Computed values

| crystal | space group | functional | result |
|---|---|---|---|
| lanthanum scandium antimonide LaScSb | P4/nmm, tetragonal | r²SCAN+rVV10 | plasma frequency 2.11 eV; rms Fermi velocity 3.10 ×10⁵ m/s; resistivity times mean free path 37.5 ×10⁻¹⁶ Ω m²; lowest plasma frequency 1.82 eV; highest plasma frequency 2.24 eV; resistivity times mean free path along best axis 33.3 ×10⁻¹⁶ Ω m² |
| barium scandium oxide Ba3Sc4O9 | R-3, rhombohedral | r2SCAN | bulk modulus 132 GPa |